DFT results

Compound & Symmetry & System & Theory & Remark & Result \\
\hline
Mg3La3AuIn2 intermetallic & #157 & V_{La}[0], supercell size: 27 atoms, reference: pure elements & PET-OMAD-S (machine-learned potential) & - & ΔEf 2.31 eV \\
Ni2GeO4 & I41/amd & Fe substituting for Ni, 1 in 8 & r²SCAN & - & net spin magnetization integrated over the cell 18 μ_B; maximum spin magnetic moment on a single atom 3.646 μ_B \\
SnGe (tin germanide) & #194 & - & r2SCAN+D3(BJ) & - & volume per atom 28.4 Å3/atom \\
Ta3B2 (tantalum boride) & #127 & (101) surface plane, 5.8 Å thick & HSE12s & - & work function φ 3.83 eV \\
Co3B & Pnma & (100) surface, 5.1 Å film & GGA-PBEsol & - & γ_surf 3.26 J/m^2 \\
hcp aluminum & - & Pt_{Al}, 1 out of 36 & HSE & doubtful & density of states N(E) averaged over approximately EF ± 0.4 eV 0.326 states/eV per atom \\
A15 Nb3Si & Pm-3n & Cd substituting for Si, 1 in 8 & optB88-vdW & - & density of states N(E) averaged over approximately EF ± 0.4 eV 1.092 states/eV per atom \\
rock-salt titanium carbide & #225 & Rh_{Ti}, 1 out of 16 & r²SCAN & - & substitution energy E_sub 3.92 eV \\
LaCoC (lanthanum cobalt carbide) & #131 & Sr_{La}, 1 out of 8 & HSE & doubtful: it includes the strain energy of another functional's geometry & substitution energy E_sub 1.55 eV \\
Ta4Nb3VW4Mo4 & #38 & - & TM & - & density of states N(E) averaged over approximately EF ± 0.4 eV 0.763 states/eV per atom \\
HgBiAs & P3m1 & neutral Hg vacancy, 27-atom cell & HSE & - & density of states N(E) averaged over approximately EF ± 0.4 eV 0.197 states/eV per atom \\
Mg2CdHgSe4 (magnesium cadmium mercury selenide) & #121 & As_{Se}, 1 out of 16 & r²SCAN & - & a-axis lattice constant 6.030 angstrom; lattice constant c 12.19 angstrom; average bond length at the dopant site (4 nearest neighbors) 2.592 angstrom; lattice volume change on a per-atom basis 0.019 % \\
CsK2Au3Sb2 (cesium potassium gold antimonide) & #166 & - & HSE & - & calculated largest spacing between adjacent energy levels near the Fermi level 1.469 eV; calculated E_LUMO − E_HOMO 1.469 eV \\
VFe2Pt9 intermetallic & #123 & v_{V}[0], supercell size: 48 atoms, reference: pure elements & r²SCAN & - & ΔEf 2.37 eV \\
Ti2MoAl3 & Cmmm & (100) surface, 6.1 Å film & HSE12 & - & calculated bandgap energy 0.00 eV \\
SrAu2Al2 intermetallic & #129 & (100) surface plane, 8.9 Å thick & N12 & - & work function φ 3.42 eV \\